Relaxed structures from a DFT study of the gas-phase protolysis Ni(CH2CHCH2)Cp + CH3C(O)OH → Ni(CH3C(O)O)Cp + CH3CHCH2

They can include metastable forms and fragments. Learned potentials proposed many of the starting structures.

The products' complex (10 C, 14 H, 1 Ni and 2 O atoms, singlet), relaxed in ωB97X-D3(BJ):
27
pbc="F F F"
Ni -0.096 0.489 -0.519
C -2.035 0.816 -0.017
H -2.536 -0.149 -0.128
H -2.378 1.632 -0.659
C -1.254 1.07 1.096
H -0.945 2.107 1.276
C -1.1 0.14 2.268
H -1.495 -0.858 2.037
H -1.659 0.551 3.126
C 1.93 0.657 -1.15
H 2.691 -0.04 -0.805
C 1.074 0.466 -2.315
H 1.11 -0.395 -2.982
C 0.194 1.548 -2.4
H -0.592 1.694 -3.14
C 0.418 2.353 -1.227
H -0.134 3.259 -0.973
C 1.574 1.86 -0.532
H 2.005 2.272 0.379
C 0.39 -3.435 0.657
H -0.553 -3.6 1.202
H 0.278 -3.896 -0.335
H 1.216 -3.907 1.205
C 0.633 -1.94 0.519
O -0.254 -1.348 -0.234
O 1.563 -1.382 1.091
H -0.045 0.036 2.561
